α-Ti (P63/mmc)
functional: r2SCAN (VASP)
remark: not checked against measurements; the lattice has imaginary phonons at 295 K in one or more functionals
ballistic conductance per area (across the (0001) plane): 0.674 ×10¹⁵ S/m²
ballistic conductance per area (across the (10-10) plane): 0.586 ×10¹⁵ S/m²
ballistic conductance per area (across the (11-20) plane): 0.601 ×10¹⁵ S/m²
ballistic conductance per area (across the (10-11) plane): 0.611 ×10¹⁵ S/m²
ballistic conductance per area (mean over all planes): 0.622 ×10¹⁵ S/m²

bare, unpassivated (-111) surface of the monoclinic polymorph of ZrO2, surface O atom (bonded to 2 Zr, and to Mo of the adsorbate; 0.2 Å above the adsorbate-free surface's top heavy atom) beside intact adsorbed MoO2Cl2, surface coverage 0.75 nm⁻²
functional: r2SCAN+rVV10
remark: at best metastable, as a reacted form is lower
shortest bond length O-Zr: 2.23 Å
longest bond length O-Zr: 2.42 Å
bond length O-Mo (to the adsorbate): 1.86 Å

clean α-Al2O3(0001) surface, C atom (bonded to 3 H and C; 2.9 Å above the adsorbate-free surface's top heavy atom) of intact adsorbed AlEt3, surface coverage 0.73 nm⁻²
functional: r2SCAN on r2SCAN+rVV10 geometries
remark: at best metastable, as a reacted form is lower
Bader charge of C (ground state): -0.03 e
Bader charge of C (with the core hole, counting its charge): -1.10 e
adsorbate's gain of Bader electrons with the core hole (which overstates the charge transfer): 0.10

zincite (ZnO), Zn-site Mo (Mo_Zn), minimum-energy configuration at every charge state
functional: DD-r2SCAN
remark: not checked against measurements
lowest principal value of the elastic dipole (positive if it expands the crystal) (charge +3, Fermi level at the valence band top): 11.8 eV
middle principal value of the elastic dipole (positive if it expands the crystal) (charge +3, Fermi level at the valence band top): 19.3 eV
highest principal value of the elastic dipole (positive if it expands the crystal) (charge +3, Fermi level at the valence band top): 19.7 eV

bare W(110), ordered monolayer of the thiol C6H5F9S (R-SH → RS* + ½ H2, R = 1H,1H,2H,2H-perfluorohexyl), 3.54 molecules per nm², 1 per cell
functional: rev-vdW-DF2
remark: this kind of calculation missed its lab check; such changes were mostly too negative
change in work function on coating: -0.28 eV

pristine Ru(0001), reaction Hf(MeCp)2Me(OMe) → Hf(MeCp)2(OMe)* + Me* (Hf(MeCp)2Me(OMe) = methoxo(methyl)bis(methylcyclopentadienyl)hafnium) at a full inhibitor layer of butylphosphonic acid (bound by BuPO3H2 → PC4H10O3* + ½ H2; 5.7 per nm²), in-plane cell area 1.57 nm²
functional: rev-vdW-DF2//r2SCAN+rVV10
remark: not checked against measurements; a surface atom is drawn up, over an unknown barrier; the reference layer relaxed to a lower form; the top may be a constrained point on the way into the layer
transition-state energy (relative to the separated reactants): 6.81 eV
shift of the transition-state energy by the inhibitor (inhibited less uninhibited surface, each at its best site): 8.01 eV

isolated neutral Cr–Ru atom pair, ΔE = E_pair − ΣE_atom, lowest electronic state identified
functional: scalar-relativistic Hartree-Fock
remark: not checked against measurements
interaction energy (0.6 Å apart): 978.5 eV
interaction energy (0.7 Å apart): 534.5 eV
interaction energy (0.8 Å apart): 299.4 eV
interaction energy (0.9 Å apart): 174.9 eV
interaction energy (1 Å apart): 105.6 eV
interaction energy (1.1 Å apart): 64.92 eV

methylated amorphous SiO2 (a model of SiOCH), with 2.8 Si-CH3 and 1.4 OH per nm², reaction O-H* + HfCp(NMe2)3 → O-Hf(NMe2)3* + CpH (HfCp(NMe2)3 = (cyclopentadienyl)tris(dimethylamido)hafnium), 1.45 nm² cell, gas at 10 Pa
functional: transition-state theory on r2SCAN+rVV10
remark: this method missed its lab check on sticking probabilities; one patch of a glass that a learned potential made; the slab may have a lower form; with estimated vibrations
log10 of the net rate per site in s⁻¹, ignoring competing reactions (150 °C): -4.8
log10 of the net rate per site in s⁻¹, ignoring competing reactions (250 °C): -4.5
log10 of the net rate per site in s⁻¹, ignoring competing reactions (350 °C): -4.3
log10 of the net rate per site in s⁻¹, ignoring competing reactions (450 °C): -4.1

non-crystalline Ta2O5 with 4.7 surface OH groups per square nanometer, HfCl4 adsorbed on a full inhibitor layer of acetylacetone (enol) (bound by Hacac + OH* → C5H7O2* + H2O; 3.1 per nm²), less one molecule per cell,, in-plane cell area 1.27 nm²
functional: HSE06-D3(BJ)//r2SCAN+rVV10
remark: not checked against measurements; one patch of a glass that a learned potential made; the slab has a lower form
molecular adsorption energy (negative if bound): -2.72 eV

O vacancy in a stack of monoclinic HfO2(010) sandwiched between TiN(001) electrodes, interface #2, 9.4 Å from the electrode's outermost atomic layer, in the monoclinic phase of HfO2, CN = 4 (Hf), 9.4×10¹³/cm²
functional: r²SCAN
remark: one site in one model
charge state at the electrode's Fermi level: 0.00 e
number of Bader electrons that the electrode gains from the defect: 0.00
shortest distance across the vacancy, Hf-Hf: 3.41 Å

CaGaGe (P63/mmc), r2SCAN structure
functional: HSE
product ρλ of resistivity and mean free path (constant mean free path, along a): 70.0 ×10⁻¹⁶ Ω m²
product ρλ of resistivity and mean free path (constant mean free path, along c): 29.6 ×10⁻¹⁶ Ω m²
product ρλ of resistivity and mean free path (constant mean free path, from the conductivity's mean over directions): 48.1 ×10⁻¹⁶ Ω m²

the aqueous cleavage of the Si-O bond of Si(OSiH3)2F-OSiH3 (a cluster model of SiO2) by water (helped by F⁻), 3 further explicit waters, etchant at 1 mol/L, associative path
functional: B3LYP-D4/C-PCM
remark: this method missed its lab check
Gibbs energy rise at 25 °C (between the two points that set ωB97M-V's barrier): 55.4 kJ/mol

gas-phase reaction [GaHMe2]2 → 2 GaHMe2
functional: a collision-limit estimate on ωB97M-V//PBE0-D3(BJ)
remark: not checked against measurements
log10 of an upper bound on the high-pressure rate constant in s⁻¹ (200 °C): 9.0
log10 of an upper bound on the high-pressure rate constant in s⁻¹ (300 °C): 10.8
log10 of an upper bound on the high-pressure rate constant in s⁻¹ (400 °C): 12.0

ZnO (P63mc) at a doping level of 1.2×10²¹ cm⁻³ (2.78% substitution of Zn by Mo), ordered neutral dopants, r2SCAN lattice parameters of the pristine host, site symmetry 3m, spin-orbit coupling neglected
functional: LAK on r2SCAN geometries
remark: not checked against measurements
shift of the valence band edge on doping (aligned at the host's cores): -0.007 eV
spectral weight kept by the valence band edge: 80 %
share of the valence band edge on Mo: 0.1 %
spin splitting of the valence band edge (minority minus majority): 0.004 eV
shift of the conduction band edge on doping (aligned at the host's cores): -0.034 eV
spectral weight kept by the conduction band edge: 98 %

silicon–carbon bond rupture by HF together with a second HF in water for the Si(OSiH3)3–CH3 cluster representing a low-k organosilicate, microsolvated by 3 additional H2O, c(preassociated etchant) = 1 mol/L, associative path
functional: PBE0-D3(BJ)/SMD//B3LYP-D4
remark: this method missed its lab check
Gibbs energy barrier at 25 °C (largest rise from the reactants or any minimum reached first): 179.3 kJ/mol
log10 of the Eyring rate per bond in s⁻¹ (25 °C, 1 mol/L of preassociated etchant): -18.6

Ni(acac)2 adsorbed on Ni/Si-terminated NiSi(111) precovered with 2.6 H per nm², 1.54 nm² cell, acac: acetylacetonate
functional: r2SCAN+rVV10//rev-vdW-DF2
remark: the same calculation in rev-vdW-DF2 missed its lab check on clean surfaces
adsorption energy (negative if bound): -2.53 eV

GaEt3 adsorbed on TiN(111), with a full layer of O in the places of the next N, and H on one O in three, undissociated, 1.08 molecules/nm²
functional: r2SCAN+rVV10
remark: not checked against measurements; an idealized termination
adsorption energy (negative if bound): -1.21 eV

the aqueous cleavage of the Si-O bond of Si(OPO(OH)2)(OSiH3)2-OSiH3 (a cluster model of SiO2) by H3PO4, 3 further explicit waters, etchant at 1 mol/L, associative path
functional: ωB97M-V/C-PCM//B3LYP-D4
remark: this method missed its lab check
Gibbs energy barrier at 25 °C (largest rise from the reactants or any minimum reached first): 32.1 kJ/mol
log10 of the Eyring rate per bond in s⁻¹ (25 °C, 1 mol/L of etchant): 7.2

dissociative electron capture by gaseous RuH4 to give RuH3 + H⁻
functional: ωB97M-V//ωB97X-D3(BJ)
remark: not checked against measurements
thermochemical threshold energy at 0 K: 2.09 eV

NiAl (Pm-3m), step running parallel to [011] on Al-terminated (100) terraces, unreconstructed, one layer high, from the vicinal (3 -1 1) surface with terraces 6.1 Å wide, second lowest-energy edge termination in PBEsol at midway chemical potentials, whose least coordinated atom is Al with 6 neighbours, stoichiometric, for the Al atom with 9 neighbours within 2.98 Å
functional: GGA-PBEsol
outward displacement from the bulk site (normal to the vicinal surface): -0.04 Å
mean change in its bond lengths from the bulk: -0.1 %

decomposition step of surface-bound cyclic CCHCH(O)CHCHCH to cyclic CCCH(O)CHCHCH plus adsorbed H on Mo(321)
functional: rev-vdW-DF2
remark: not checked against measurements
reaction energy (each species adsorbed separately): -0.90 eV

amorphous AlN, reaction Al-N + HF → Al-F + H-N of one molecule with one Al-N bond, at one 1.86 Å bond picked for a low product, with the attacked Al bonded to 4 N, and the leaving N to 4 Al at angles of 94°, 101° and 139° to the bond
functional: r2SCAN on r2SCAN+rVV10 geometries
remark: the same calculation in r2SCAN+rVV10 missed its lab check on reaction energies; a learned potential made the glass; other bonds change too; the search is unsure in glasses with a metal; the molecule falls apart with no barrier; the attacked bond doesn't fully break
reaction energy (from the free gas and the empty glass, negative if favourable): -2.58 eV

amorphous InGaZnO4 of low density (5.24 g/cm³), In atom (bonded to 5 O at 2.07 to 2.24 Å), defect-free, quenched sample 7
functional: r²SCAN
remark: such values missed their lab check, which had only other elements; a learned potential made the glass
quadrupole coupling C_Q of ¹¹⁵In: 203 MHz
field-gradient asymmetry η: 0.76

gas-phase dissociative ionization e⁻ + MnMe → Mn⁺ + CH3 + 2 e⁻
functional: r2SCAN-D4//ωB97X-D3(BJ)
remark: not checked against measurements; a ground state's spin is unsure
thermochemical threshold energy at 0 K: 8.62 eV